{"formula": "Cd3In", "sg": "Pm-3m", "case": "ε_biax = +0.8% in the (001) plane", "xc": "WC", "DOS within ~0.2 eV of E_F [states/eV per atom]": 0.358, "average Fermi velocity [10⁵ m/s]": 13.83, "⟨σ_∥⟩ (tension positive) [GPa]": 0.760}
{"formula": "HgZn4As3", "sg": "R-3m", "case": "in the NaZn4As3 lattice", "xc": "DFT (r2SCAN)", "DOS within ~0.2 eV of E_F [states/eV per atom]": 0.260}
{"formula": "indium monosulfide", "sg": "Pm-3m", "xc": "DFT (r2SCAN)", "DOS within ~0.2 eV of E_F [states/eV per atom]": 0.231, "average Fermi velocity [10⁵ m/s]": 11.34}
{"formula": "Cu3AsS2Se2", "sg": "Fmm2", "case": "+0.8% biaxial strain in the (100) plane", "xc": "DFT (LDA)", "DOS within ~0.2 eV of E_F [states/eV per atom]": 0.281}
{"formula": "V2IrRh", "sg": "Cmmm", "case": "+3.6% [100]/[001] shear strain", "xc": "DFT (LDA)", "DOS within ~0.2 eV of E_F [states/eV per atom]": 0.746}
{"formula": "DyNi2Pb", "sg": "Fm-3m", "xc": "hybrid DFT (HSE06)", "DOS within ~0.2 eV of E_F [states/eV per atom]": 1.306, "spin polarisation near the Fermi level [%]": -78.27, "largest atomic spin magnetic moment [μB]": 5.142}
{"formula": "InGa3N2As2", "sg": "Cm", "case": "pressurized to 3 GPa", "xc": "OFR2", "DOS within ~0.2 eV of E_F [states/eV per atom]": 0.076}
{"formula": "UCo2Ge2", "sg": "I4/mmm", "xc": "PBEsol+SOC", "DOS within ~0.2 eV of E_F [states/eV per atom]": 1.556, "largest atomic spin magnetic moment [μB]": 1.164, "maximum absolute site-resolved orbital moment m_orb [μB]": 1.896}